First-principles data

| Crystal | Symmetry | Case | Functional | Remark | Result |
|---|---|---|---|---|---|
| Co₃NiAs₃S₅ | R3 | Zn substitutional on Co, 1 of 6 replaced | HSE06 | - | density of states N(E) averaged over approximately E_F ± 0.4 eV 0.286 states/eV per atom |
| Sr₂Pd₄PSb₃ | P4̄m2 | S substitutional on P, 1 of 4 replaced | r²SCAN+rVV10+SOC | - | density of states N(E) averaged over approximately E_F ± 0.4 eV 0.458 states/eV per atom |
| SrIn₄Ga₃ | P4/mmm | neutral interstitial H atom, 32-atom host supercell | r2SCAN | - | density of states N(E) averaged over approximately E_F ± 0.4 eV 0.316 states/eV per atom |
| La₆Ir₂CoAu | R3 | - | PBEsol | - | density of states N(E) averaged over approximately E_F ± 0.4 eV 0.800 states/eV per atom |
| MgTaNi2 | P4/mmm | - | vdW-DF | - | density of states N(E) averaged over approximately E_F ± 0.4 eV 0.691 states/eV per atom |
| Pt₂Sn₃ | P6₃/mmc | Ag substitutional on Sn (10-fold site), 5.56% Ag-doped | HSE06 | - | density of states N(E) averaged over approximately E_F ± 0.4 eV 0.273 states/eV per atom |
| Ag₁₂Zn₃Ga | P4/mmm | neutral Ag monovacancy (site 3 of 5), 32-atom host supercell | r2SCAN | - | density of states N(E) averaged over approximately E_F ± 0.4 eV 0.269 states/eV per atom |
| Y₂ZnAl | Amm2 | neutral Y interstitial, 24-atom host supercell | r²SCAN+D3(BJ) | - | density of states N(E) averaged over approximately E_F ± 0.4 eV 0.788 states/eV per atom |
| VRu₃Te₆ | R3̄ | - | r2SCAN | - | density of states N(E) averaged over approximately E_F ± 0.4 eV 0.471 states/eV per atom; polycrystalline shear modulus in the Voigt-Reuss-Hill approximation 53.05 GPa; modulus of elasticity (Hill average) 131.6 GPa; second-order elastic constant C11 156.8 GPa; second-order elastic constant C12 53.06 GPa; second-order elastic constant C13 54.34 GPa |
| CoPd3Ni4 | C2/m | Fe substituting for Co, 1 in 4 | HSE03 | doubtful: the cells may be in different spin or electronic states, so their differences needn't come from the stated change | density of states N(E) averaged over approximately E_F ± 0.4 eV 0.352 states/eV per atom; DOS spin polarization near E_F -35.97 %; net spin magnetization integrated over the cell 28.2 μ_B |
| Pt₂Ni₃CuAl₆ | Amm2 | Au substitutional on Pt (next to 8 Al, 1 Cu, 1 Ni and 4 Pt), 1 of 4 replaced | LDA | - | density of states N(E) averaged over approximately E_F ± 0.4 eV 0.303 states/eV per atom |
| ScAuIn5 | P4/mmm | Al substituting for In (11-fold site), 1 in 20 | SG4 | - | density of states N(E) averaged over approximately E_F ± 0.4 eV 0.457 states/eV per atom |
| VMoSi₂Ge₂ | Aem2 | - | rSCAN | - | density of states N(E) averaged over approximately E_F ± 0.4 eV 0.326 states/eV per atom |
| Sc₃AuIn₂ | P4/mmm | Ga substitutional on In, 1 of 8 replaced | HSE03 | - | density of states N(E) averaged over approximately E_F ± 0.4 eV 0.597 states/eV per atom |
| UReO₆ | P4/mmm | - | PBEsol+U | - | density of states N(E) averaged over approximately E_F ± 0.4 eV 0.443 states/eV per atom |
| Co₂AgCu | I4/mmm | Au substitutional on Cu, 1 of 9 replaced | BEEF-vdW | - | density of states N(E) averaged over approximately E_F ± 0.4 eV 1.084 states/eV per atom; DOS spin polarization near E_F -74.40 %; net spin magnetization integrated over the cell 30.27 μ_B; maximum local spin moment 1.718 μ_B |
| ScAg₂Sb | P4/mmm | Nb substitutional on Sc, 1 of 8 replaced | r²SCAN-L | - | density of states N(E) averaged over approximately E_F ± 0.4 eV 0.356 states/eV per atom |
| Ti3Nb2Al2 | R-3m | neutral Nb-on-Ti antisite (next to 6 Al, 2 Nb and 6 Ti), 28-atom cell | OFR2 | - | density of states N(E) averaged over approximately E_F ± 0.4 eV 1.030 states/eV per atom |
| Ti2Mn3Te4 | Cm | - | r2SCAN | doubtful | density of states N(E) averaged over approximately E_F ± 0.4 eV 0.448 states/eV per atom; DOS spin polarization near E_F -6.10 %; maximum local spin moment 3.684 μ_B |
| Rh₄CuNi₃Al₄ | Amm2 | - | PBEsol | - | density of states N(E) averaged over approximately E_F ± 0.4 eV 0.672 states/eV per atom; mixing energy relative to RhCuAl and RhNiAl in the Fmmm structure 9.197 meV/atom |
| CrAg₇ | Fm3̄m | neutral Ag-on-Cr antisite defect, 32-atom host supercell | HSEsol | - | density of states N(E) averaged over approximately E_F ± 0.4 eV 0.252 states/eV per atom; DOS spin polarization near E_F -4.93 %; net spin magnetization integrated over the cell 13.77 μ_B; maximum local spin moment 4.260 μ_B |
| VW2GeSi5 | I4mm | Mo substituting for V, 1 in 4 | HISS | - | density of states N(E) averaged over approximately E_F ± 0.4 eV 0.183 states/eV per atom |
| fluorite PaO₂ | - | - | HSE06 | - | density of states N(E) averaged over approximately E_F ± 0.4 eV 0.498 states/eV per atom |
| HfZr₆Ti₅Fe₂Se₄ | Cm | - | HSEsol | - | density of states N(E) averaged over approximately E_F ± 0.4 eV 0.483 states/eV per atom |